compound	space group	system	theory	remark	result
amorphous InGaZnO4 quenched at 270 K/ps	-	O atom (bonded to 3 In and 1 Ga; 2.74 Å from the defect) at an O vacancy holding one H (charge -1; as H on metal; the missing O was bonded to 2 In and 2 Zn; nearest metals Zn at 1.9 Å, In at 2.0 Å, In at 2.5 Å, Zn at 2.8 Å and In at 3.5 Å)	DFT (r2SCAN)	not checked against measurements; a learned potential made the glass; metals trap two of the electrons, and in HSE06 such forms are almost never as stable as charge +1; includes a lasting rearrangement of the glass; without the cell's charged background, about 0.2 eV higher per unit of positive charge; with the core hole its sign may differ	O 1s binding energy shift in the initial-state approximation, relative to the O mean in the pristine film 0.80 eV; O 1s BE shift (initial state only, same atom, defective minus pristine) -0.19 eV
bond-cleaving attack of HF, accompanied by H3PO4, on the Si–N bond of the Si3N4 cluster model Si(NHSiH3)2F-NHSiH3 in water	-	reactants plus 3 explicit H2O, preformed etchant complex conc. 1 M, associative mechanism	ωB97M-V/C-PCM//B3LYP-D4	this method missed its lab check	relative Gibbs energy of the pre-reactive complex (25 °C, separated reactants as zero) 29.8 kJ/mol; Gibbs free energy difference ΔG at 25 °C of transition state 1 (Si-F formation accompanied by H transfer) with respect to the sum of the isolated reactants 49.8 kJ/mol; relative Gibbs energy of intermediate 1 (adduct, 25 °C, separated reactants = 0) -3.7 kJ/mol; free energy of the second transition state (2 hydrogen transfers) with respect to the isolated reactants at 25 °C 23.8 kJ/mol; free energy of intermediate 2 (an adduct) with respect to the isolated reactants at 25 °C 14.2 kJ/mol; Gibbs free energy of TS3 (Si-O bond formation) relative to the separated reactants at 25 °C 19.0 kJ/mol
rock-salt MgO with 1 Be for Mg in 16 formula units	-	(111) film clamped to the lattice of TiN, space group Cm, pseudocubic axes a ≤ b ≤ c	DFT (PBEsol)	not checked against measurements	cell parameter a 4.201 Å; cell length b 4.201 Å; c 4.201 Å; V_cell/Z 18.53 Å^3; largest deviation of α, β or γ from 90° 0.3 °
gas-phase dissociative electron attachment e⁻ + n-C5H12 → CH3CH2CHCH2CH3 + H⁻	-	parent molecule: pentane	r²SCAN-D4//ωB97X-D3(BJ)	not checked against measurements	0 K thermochemical limit for the reaction 3.24 eV
amorphous In-Zn-O with In:Zn = 1:1	-	O atom (bonded to 3 In and 1 Zn; 3.03 Å from the defect) at interstitial H (charge +1; as a hydroxyl; nearest metals In at 2.5 Å, In at 2.7 Å, In at 2.7 Å, Zn at 2.8 Å and Zn at 2.9 Å)	LAK on r²SCAN geometries	such values missed their lab check; a learned potential made the glass; includes a lasting rearrangement of the glass; the sign means little, as η is near 1	¹⁷O NMR quadrupolar coupling parameter C_Q -1.58 MHz
clean AlAs(110)	-	gain peak (mostly the umbrella of CH3 bonded to C; the lower in wavenumber of 2 such) in the infrared difference spectrum (after less before, reacting groups only, field normal to the surface, 20 cm-1 line width) of the step AsH2C(CH3)3(g) → AsHC(CH3)3* + H* (at two bonded surface atoms (bare Al and bare As)), 1.4 nm² cell	r²SCAN+rVV10	the product may have lower forms	ω_harm 1371 cm⁻¹
wurtzite AlN	P63mc, No. 186	Be(Al), lowest-energy configuration for each charge state	DFT (r2SCAN)	not checked against measurements	V_rel (q = 0) -2.0 Å^3; slope of the defect formation energy versus biaxial strain in the (001) plane (tensile positive) for charge state 0 61 meV/%; dE_f/dε (uniaxial stress ∥ [100], tensile ε > 0, q = 0) 22 meV/%
Sn-doped orthorhombic Pbcn HfO2 with 37.5% of cation sites doped	-	zero external stress, random alloy modelled by one Hf20Sn12O64 SQS	DFT-LDA	not checked against measurements	shortest pseudocubic lattice parameter 4.845 Å; intermediate pseudo-cubic cell parameter 5.154 Å; longest pseudocubic lattice parameter 5.649 Å
amorphous Ga-Zn oxide (Ga:Zn = 1:2)	-	Zn atom (bonded to 4 O at 1.93 to 2.20 Å), defect-free, quenched sample 2	LAK on r²SCAN geometries	such values missed their lab check; a learned potential made the glass	electric quadrupole interaction constant C_Q(⁶⁷Zn) 30.6 MHz
CH adlayer on the Si-terminated NiSi2 (111) facet	-	surface cell area 1.15 nm²	RPBE//rev-vdW-DF2	not checked against measurements	adlayer formation energy per adsorbate at 0.9/nm², with gaseous CH4 and H2 as reference states 2.16 eV
acid hydrolysis of the Si–Br bond in SiH2(SiH3)–Br (a cluster model of halogen-etched silicon) by H3O⁺ in aqueous solution	-	3 additional explicit H₂O, etchant at 1 mol L⁻¹, associative reaction path	r²SCAN-D4/SMD//B3LYP-D4	this method missed its lab check; no saddle was found, so a constrained structure stands in for it; probably too high, as the hydronium must stay beside the bond	ΔG‡(TS1) vs. separated reactants (Si–O formation, 25 °C) 55.0 kJ/mol
orthorhombic LaRhZn	Pnma, No. 62	DFT-r2SCAN optimised structure, b0 < a0 < c0	DFT (PBEsol)	-	average Fermi velocity 3.56 ×10⁵ m/s
gas-phase dissociative ionization e⁻ + SnMeBr3 → SnBr3 + CH3⁺ + 2 e⁻	-	-	PBE0-D3(BJ)//ωB97X-D3(BJ)	not checked against measurements	0 K thermochemical limit for the reaction 12.66 eV
4H-SiC(000-1) with single-bilayer steps and hydrogen passivation everywhere but the reaction site	-	reaction SiH2(g) → SiH2* (addition to dangling bonds; the Si atom bridges the two sites) at an atom of a step's edge and the lower terrace's nearest (bare Si and bare C), 2.62 nm² surface cell	rev-vdW-DF2//r²SCAN+rVV10	not checked against measurements; a structure isn't fully relaxed	reaction energy from separated reactants to product -5.14 eV
amorphous In-Ga-Zn-O (In:Ga:Zn = 5:1:3)	-	O atom (bonded to 3 In and 1 Zn at 1.99 to 2.27 Å), melt-quench model no. 1, without defects	LAK on r²SCAN geometries	such values missed their lab check; a learned potential made the glass	¹⁷O NMR quadrupolar coupling parameter C_Q -2.23 MHz
gas-phase reaction NbF5 + H2O → NbF4(OH) + HF	-	-	ωB97M-V//PBE0-D3(BJ)	not checked against measurements; the saddle lies below the separated products; the barrier from the reactants' complex may be much higher	one-step enthalpic barrier at 298 K, measured from the isolated reactants 9.0 kJ/mol; one-step Gibbs activation energy at 298 K and 1 bar with respect to the free reactants 52 kJ/mol; one-step Gibbs activation energy at 500 K and 1 bar with respect to the free reactants 81 kJ/mol; one-step Gibbs activation energy at 700 K and 1 bar with respect to the free reactants 110 kJ/mol